{"compound": "Pca2₁ ZrO2 with 3.12% La on cation sites and 1.56% F on anion sites", "system": "unstressed, disorder represented by a single Zr31LaO63F quasirandom cell", "method": "r²SCAN", "remark": "not checked against measurements", "calculated band gap (counting any defect levels) [eV]": 4.4}
{"compound": "corundum (Al2O3)", "system": "substitutional Si on the O site (Si_O)", "method": "r²SCAN", "distance from the Si atom to its nearest neighbour, O (charge +6) [Å]": 1.76, "displacement of the Si atom from the lattice site (charge +6) [Å]": 1.96, "distance from the Si atom to its nearest neighbour, O (charge +4) [Å]": 1.63, "displacement of the Si atom from the lattice site (charge +4) [Å]": 1.20, "distance from the Si atom to its nearest neighbour, O (charge +3) [Å]": 1.68, "displacement of the Si atom from the lattice site (charge +3) [Å]": 1.13}
{"compound": "OH-covered a-Ta2O5 with 4.7 OH nm⁻²", "system": "reaction O-Hf(NEtMe)3* + H2O → O-Hf(NEtMe)2(OH)* + HNEtMe (co-reactant's ligand exchange; following O-H* + Hf(NEtMe)4 → O-Hf(NEtMe)3* + HNEtMe; the grafted Hf is bonded to one O and one OH of the surface), 1.27 nm² slab cell", "method": "transition-state theory on r2SCAN+rVV10", "remark": "this method missed its lab check on barriers; a barrierless path may exist; a higher saddle may lie on the way; one patch of a glass that a learned potential made", "log10 of the rate of crossing the barrier in s⁻¹ (from the gas at 1 Torr, per free site, 200 °C)": 3.6, "log10 of the rate of crossing the barrier in s⁻¹ (from the gas at 1 Torr, per free site, 300 °C)": 3.2, "log10 of the rate of crossing the barrier in s⁻¹ (from the gas at 1 Torr, per free site, 400 °C)": 3.0, "log10 of the rate constant of crossing the barrier in s⁻¹ (from the adsorbed state, 100 °C)": 3.9, "log10 of the rate constant of crossing the barrier in s⁻¹ (from the adsorbed state, 200 °C)": 5.7, "log10 of the rate constant of crossing the barrier in s⁻¹ (from the adsorbed state, 300 °C)": 6.8}
{"compound": "Cl2 adsorbed on amorphous Si3N4 with 4.3 NH2 and 4.3 NH per nm²", "system": "coverage 0.86 × 10¹⁴ cm⁻², molecular state", "method": "rev-vdW-DF2//r2SCAN+rVV10", "remark": "not checked against measurements; one small patch, and a learned potential made the glass; the surface is metastable, as it has a lower form", "adsorption energy (negative if bound) [eV]": -1.05}
{"compound": "TaN", "space_group": "P-6m2", "system": "freestanding NW (wire axis ∥ [2-1-10], D = 0.92 nm), 18 atoms per unit cell, composition Ta9N9, T = 300 K, transport along the wire axis", "method": "r²SCAN", "remark": "not checked against measurements; magnetic here, unlike the bulk, perhaps spuriously; functionals differ widely on its moments", "ballistic conductance [G₀]": 4.01, "ballistic conductance per cross-sectional area [×10¹⁵ S/m²]": 0.470, "ratio to the bulk's ballistic conductance per area": 13.2, "ratio to the bulk's conductivity (at the same constant relaxation time)": 13.7, "share of the ballistic conductance in the majority spin channel [%]": 38}
{"compound": "(1 0 1) ZrAl3 surface", "space_group": "I4/mmm", "system": "outer planes as cut: Al/Zr/Al/Zr at depths of 0.0/0.5/1.0/1.4 Å, axes: 4.0 × 4.0 × 17.3 Å", "method": "optB88-vdW//rev-vdW-DF2", "remark": "not checked against measurements", "work function [eV]": 4.3, "experiment": "ZrAl3 (phase not stated): work function = 3.31 eV (1400 K, approximate)"}
{"compound": "bare copper(111)", "system": "reaction [C5H7O2]* + HfCp(NMe2)3 → NMe2* + [C5H7O2]Hf(C5H5)(NMe2)2* (HfCp(NMe2)3 = (cyclopentadienyl)tris(dimethylamido)hafnium) at a full inhibitor layer of acetylacetone (enol) (bound by Hacac → C5H7O2* + ½ H2; 2.7 per nm²), surface cell area 1.48 nm², p = 10 Pa", "method": "transition-state theory on r2SCAN+rVV10", "remark": "not checked against measurements; a product has no bond to the surface, and might desorb; an unconfirmed saddle; with estimated vibrations", "log10 of the net rate per site in s⁻¹, ignoring competing reactions (150 °C)": -10.7, "log10 of the net rate per site in s⁻¹, ignoring competing reactions (250 °C)": -9.1, "log10 of the net rate per site in s⁻¹, ignoring competing reactions (350 °C)": -8.1}
{"compound": "AuCu3-type YPt3", "system": "r2SCAN lattice parameters and atomic positions", "method": "r²SCAN", "ballistic conductance per area (across the (001) plane) [×10¹⁵ S/m²]": 0.663, "ballistic conductance per area (across the (110) plane) [×10¹⁵ S/m²]": 0.685, "ballistic conductance per area (across the (111) plane) [×10¹⁵ S/m²]": 0.716}
{"compound": "m-ZrO2", "system": "substitutional Cu on the Zr site (Cu_Zr), in the q = -3 charge state", "method": "r²SCAN", "remark": "such values missed their lab check", "initial-state O 1s binding-energy shift from the perfect crystal (one atom 3.0 Å from the defect's centre) [eV]": -0.42, "initial-state O 1s binding-energy shift from the perfect crystal (one atom 3.1 Å from the defect's centre, the lower in value of 2 sorts there) [eV]": -1.14, "initial-state O 1s binding-energy shift from the perfect crystal (one atom 3.1 Å from the defect's centre, the higher in value of 2 sorts there) [eV]": -0.44}
{"compound": "clean TiN(100) surface", "system": "reaction Ru(dmbd)(CO)3 → Ru(dmbd)(CO)2* + CO* (Ru(dmbd)(CO)3 = tricarbonyl(2,3-dimethylbutadiene)ruthenium) at a full inhibitor layer of trimethoxy(propyl)silane (bound by Si(nPr)(OMe)3 → SiC5H13O2* + CH3O*; 1.7 per nm²), surface cell area 1.78 nm², p = 10 Pa", "method": "transition-state theory on optB88-vdW//r2SCAN+rVV10", "remark": "not checked against measurements; an unconfirmed saddle; its electronic state is in doubt; with estimated vibrations", "Arrhenius activation energy of the reaction from the adsorbed state (250 °C) [eV]": 1.42, "log10 of the rate constant of the reaction from the adsorbed state in s⁻¹ (250 °C)": -1.9, "log10 of the forward rate per site in s⁻¹, ignoring the reverse reaction (250 °C)": -10.3}
{"compound": "amorphous In-Ga-Zn-O (In:Ga:Zn = 5:1:3)", "system": "In atom (neighbours O at 2.10, 2.10, 2.13, 2.22 and 2.23 Å; H at 2.02 Å; nearest metal Zn at 3.26 Å; 2.02 Å from the defect) at interstitial H (charge -1; as H on metal; nearest metals In at 2.0 Å, In at 2.0 Å, Zn at 2.4 Å, Zn at 2.8 Å and In at 3.6 Å)", "method": "r²SCAN", "remark": "such values missed their lab check, which had only other elements; a learned potential made the glass; usually not the lowest form at this charge", "quadrupole coupling C_Q of ¹¹⁵In [MHz]": 115, "field-gradient asymmetry η": 0.77}
{"compound": "the gas-phase dissociative ionization e⁻ + MoCl2(PMe3)2 → MoCl(PMe3)2⁺ + Cl + 2 e⁻", "method": "ωB97M-V//ωB97X-D3(BJ)", "remark": "not checked against measurements; a ground state's spin is unsure", "thermochemical threshold energy at 0 K [eV]": 9.84}
{"compound": "gas-phase silylation Ti(N(CH3)2)2Cl2 + SiH4 → Ti(N(CH3)2)(SiH3)Cl2 + HN(CH3)2", "method": "transition-state theory with Eckart tunneling on r2SCAN-D4//ωB97X-D3(BJ)", "remark": "not checked against measurements", "log10 of the rate constant in cm³ molecule⁻¹ s⁻¹ (100 °C, high-pressure limit)": -32.1, "log10 of the rate constant in cm³ molecule⁻¹ s⁻¹ (200 °C, high-pressure limit)": -28.2, "log10 of the rate constant in cm³ molecule⁻¹ s⁻¹ (300 °C, high-pressure limit)": -25.6, "log10 of the rate constant in cm³ molecule⁻¹ s⁻¹ (400 °C, high-pressure limit)": -23.7}
{"compound": "a Si dangling bond (backed by two Si and one Ge) near the interface of SiO2 on Si0.5Ge0.5(001) strained to Si", "system": "0.8 Å into the Si0.5Ge0.5 from interface 2, total charge 0, reaction: Si• + H2O → Si-OH + H", "method": "HSE06 + transition-state theory with a kT/h prefactor", "remark": "one path at one site in one model; the bonds that change differ from those named; the released atom ends up bonded, not free; an end point may not be fully relaxed; not checked against measurements", "log10 of the zero-point-corrected forward rate per second (at 125 °C)": 1.4, "log10 of the zero-point-corrected forward rate per second (at 400 °C)": 6.3, "log10 of the zero-point-corrected reverse rate per second (at 125 °C)": -5.7, "log10 of the zero-point-corrected reverse rate per second (at 400 °C)": 2.1}
{"compound": "gaseous SF5Br", "system": "name: bromopentafluorosulfur", "method": "ωB97X-D3(BJ)", "S-F distance (center to ligand) [Å]": 1.583, "S-Br distance [Å]": 2.224, "smallest Br-S-F angle [degrees]": 91, "largest Br-S-F angle [degrees]": 180, "smallest F-S-F angle [degrees]": 89, "largest F-S-F angle [degrees]": 179}
{"compound": "dissociative ionization of gaseous RhHCl2 by electron impact to give rearranged RhHCl⁺, neutral Cl and 2 outgoing electrons", "method": "CCSD(T)//ωB97X-D3(BJ)", "remark": "not checked against measurements; a large triples correction; a ground state's spin is unsure", "thermochemical threshold energy at 0 K [eV]": 11.04}
{"compound": "Al0.67Sc0.33N:Mg (rock salt, 6.25 cation% Mg, 2.08% of N sites vacant for charge compensation)", "system": "unstressed, disorder represented by a single Al29Sc16Mg3N47 quasirandom cell", "method": "HSE06 on r2SCAN+rVV10 geometries", "remark": "not checked against measurements", "highest filled level relative to the wurtzite phase's (aligned at the anions) [eV]": 1.04, "lowest empty level relative to the wurtzite phase's (aligned at the anions) [eV]": 0.31}
{"compound": "am-InGaZnO4 with a surface OH concentration of 6.9 per nm²", "system": "surface O atom (bonded to Ga and In, and to Al of the adsorbate; 0.4 Å below the adsorbate-free surface's top heavy atom) beside the adsorbed product of the step O-AlMe(OiPr)* + H2O → O-Al(OH)(OiPr)* + CH4 (earlier: AlMe2(OiPr) monomer binds at O-H and loses Me as CH4), at a coverage of 0.86/nm²", "method": "HSE06 ΔSCF on r2SCAN+rVV10 geometries", "remark": "its lab check passed, but had no case like this; one small patch, and a learned potential made the glass; the surface is metastable, as it has a lower form; the product may have lower forms", "core-level O 1s binding energy (from the vacuum level of the adsorbate-free surface, calibrated to one measured line) [eV]": 535.14, "core-level O 1s binding-energy shift (relative to the substrate's own line) [eV]": 0.60}
{"compound": "amorphous Hf2Si2O5N2", "system": "reaction Hf-N + NH3 → Hf-NH2 + H-N of one molecule with one Hf-N bond, at one 2.33 Å bond picked as typical, with the attacked Hf bonded to 6 O and 1 N, and the leaving N to 1 Si and 3 Hf at angles of 90°, 101° and 114° to the bond", "method": "r2SCAN on r2SCAN+rVV10 geometries", "remark": "barely checked against measurements; a learned potential made the glass; other bonds change too; probably about 0.2 eV too low, to judge by coupled cluster on molecules; the search is unsure in glasses with a metal; includes the molecule's move from another atom, where it may react more easily", "activation barrier (from the molecule's lowest state beside the bond) [eV]": 1.30}
{"compound": "all-amorphous ZrO2-on-Al2O3 stack", "system": "O atom (bonded to 3 Al at 1.74 to 1.93 Å; 4.2 Å into the amorphous Al2O3 from the interface) in a stack", "method": "r2SCAN ΔSCF on HSE06 geometries", "remark": "atoms' shifts narrowly missed their lab check; one small model of the interface; includes this model's interface dipole", "core-level O 1s binding-energy shift (relative to the mean line inside the amorphous ZrO2) [eV]": 1.03}
{"compound": "reaction BCl2(AsH3)(g) → BCl(AsH3)(g) + Cl(g)", "method": "CCSD(T)//ωB97X-D3(BJ)", "remark": "not checked against measurements; a ligand is only loosely held, with no true bond", "bond dissociation energy at 0 K [eV]": 3.65}
{"compound": "the aqueous cleavage of the Si-Si bond of SiH2(OH)-SiH2OH (a cluster model of silicon) by OH⁻", "system": "3 further explicit waters, etchant at 1 mol/L, an alternative to the lowest path found, associative path", "method": "DLPNO-CCSD(T)/CBS//B3LYP-D4 plus ωB97M-V/SMD solvation", "remark": "this method missed its lab check", "Gibbs energy barrier at 25 °C (largest rise from the reactants or any minimum reached first) [kJ/mol]": 58.0}
{"compound": "wet-chemical scission of the organosilicate low-k model compound Si(OSiH3)3–CH3 at its Si–C bond by two molecules of HF in aqueous medium", "system": "1 M pre-complexed etchant, +3 explicit H2O, associative route", "method": "LC-ωPBE-D3(BJ)/SMD//B3LYP-D4", "remark": "this method missed its lab check", "Gibbs energy barrier at 25 °C (largest rise from the reactants or any minimum reached first) [kJ/mol]": 181.7, "log10 of the Eyring rate per bond in s⁻¹ (25 °C, 1 mol/L of preassociated etchant)": -19.0}
{"compound": "C at the (20-21)[1-210] symmetric tilt grain boundary in hcp Ru", "system": "most stable interstitial site, one solute atom per 0.72 nm²", "method": "r²SCAN", "remark": "this method missed its lab check", "segregation energy from an interstitial site in bulk Ru (negative if bound) [eV]": -1.26}